{"compound": "KMgSn", "space_group": "P4/nmm, #129", "method": "DFT (r2SCAN)", "formation energy [eV per atom]": -0.26}
{"compound": "CuVF8", "space_group": "P-1, #2", "system": "element: Cu", "method": "PBEsol+U+V", "mean U by linear response [eV]": 8.32, "mean V to the ligands by linear response [eV]": 1.33, "d share of the valence-band top by PBEsol+U+V [%]": 2}